Computed values

At the r²SCAN on HSE06 geometries level, an Os-on-Ga substitution (Os<sub>Ga</sub>) in zinc-blende GaAs (F-43m, No. 216) (charge 0, spin 1/2, about C3v symmetry, nucleus: As with 1 Os at 2.38 Å and 3 Ga at 2.46 to 2.49 Å, 2.38 Å from the atom with the most spin, mean of 3 alike) (remark: sensitive to the k-mesh; rough, as it's sensitive to the k-mesh; the isotropic part lacks core polarization; in a test radical the isotropic part was over 25% off the all-electron value) shows a ⁷⁵As isotropic hyperfine coupling constant a<sub>iso</sub> of -13.5 MHz and a ⁷⁵As dipolar hyperfine coupling A<sub>dip</sub> (A∥ = A<sub>iso</sub> + 2A_dip) of -3.16 MHz.